* Ca3PdZn8 (R-3m): r2SCAN (remark: metallic, and in good metals electrons carry most of the heat) ratio of bulk to shear moduli (K/G) 2.05, longitudinal speed of sound 4.45 km s⁻¹, transverse sound velocity 2.42 km s⁻¹, average speed of sound 2.70 km s⁻¹, Debye temperature θD 306 K, κL,min 0.75 W/(m K)
* Cs2Sc2PaSe6 (C2/m): r2SCAN+rVV10 shear elastic modulus 19.0 GPa, Young's modulus of elasticity 48.2 GPa, Poisson's ratio ν 0.27, ρ_calc 4.95 g/cm³, modulus of hydrostatic compression 34.3 GPa, universal anisotropy 0.91
* Pb2Mn2CrO9 (P-1): r2SCAN+U hole effective mass mh* at 24° to the [1−10] axis 4.1 m_0, hole effective mass mh* at 27° to the [111] axis 10 m_0, hole effective mass mh* at 15° to the [11−1] axis 14 m_0
* CaRh3O4 (Pm-3n): r2SCAN average Bader volume of Ca 10.6 Å^3, average Bader volume of Rh 14.2 Å^3, average Bader volume of O 9.7 Å^3
* Rb2Zn3Se4 (Ibam): r2SCAN+rVV10 shifted to the HSE06 gap direct optical absorption onset E_onset at 1 μm⁻¹ 3.24 eV, calculated absorption onset relative to the band gap 0.04 eV, direct optical absorption onset E_onset at 10 μm⁻¹ 4.12 eV, direct absorption coefficient at 589 nm 0.00 per μm, ideal solar cell efficiency η (thickness L = 0.5 μm, direct absorption) 2.6 %
* Rh4Pd2In2C (P4/mmm): r2SCAN average Bader volume of Rh 15.5 Å^3, average Bader volume of Pd 16.6 Å^3, average Bader volume of In 14.7 Å^3, average Bader volume of C 6.9 Å^3
* Cs2Zn(N3)4 (Pca2_1): r2SCAN C11 22.4 GPa, C12 11.7 GPa, C13 8.2 GPa, C22 26.4 GPa, C23 14.6 GPa, C33 13.4 GPa
* Zr6MnTe2 (P-62m): r2SCAN imaginary part of the interband dielectric function at 3 eV 14, imaginary part of the interband dielectric function at 5 eV 9.0
* Y3Sb2S (Immm): r2SCAN+rVV10 imaginary part of the interband dielectric function at 0.5 eV 8.1, imaginary part of the interband dielectric function at 0.75 eV 4.0, imaginary part of the interband dielectric function at 1 eV 2.3, imaginary part of the interband dielectric function at 1.25 eV 2.1, imaginary part of the interband dielectric function at 1.5 eV 4.1, imaginary part of the interband dielectric function at 2 eV 6.9
* RbNaPu2Br8 (P2/m): r2SCAN+rVV10 shifted to the HSE06 gap direct optical absorption onset E_onset at 1 μm⁻¹ 4.93 eV, calculated absorption onset relative to the band gap 1.49 eV, direct optical absorption onset E_onset at 10 μm⁻¹ 5.95 eV, direct absorption coefficient at 589 nm 0.00 per μm, ideal solar cell efficiency η (thickness L = 0.5 μm, direct absorption) 0.1 %
* Sr4Mg6F19 (I23): r2SCAN average Bader volume of Sr 17.9 Å^3, average Bader volume of Mg 4.4 Å^3, average Bader volume of F 15.0 Å^3
* schmitterite (uranyl tellurite) (Pbcm): r2SCAN with spin–orbit coupling valence-band spin-splitting energy 0.00 meV, valence-band spin-splitting coefficient α 0.00 eV Å, conduction band spin-splitting energy 0.00 meV, SOC-induced spin-splitting parameter α (conduction band) 0.00 eV Å
* La4As2PTe (P2/m): r2SCAN+rVV10 C44 58.3 GPa, C55 58.7 GPa, C66 42.7 GPa, C15 -21.8 GPa, C25 21.2 GPa, C35 -0.2 GPa
* hexagonal Laves phase TaCr2: r2SCAN mean net atomic charge of Ta from Bader analysis 0.72 e, mean net atomic charge of Cr from Bader analysis -0.36 e
* SbBO3 (Cc): r2SCAN+rVV10 electron effective mass in a direction tilted 5 degrees from the c axis 0.74 m_0, mn* at 5° to the bc-plane normal 1.4 m_0, me*[010] 6.4 m_0
* TlBa2BiS5 (Cmc21): r2SCAN+rVV10 ΔHf -1.36 eV atom⁻¹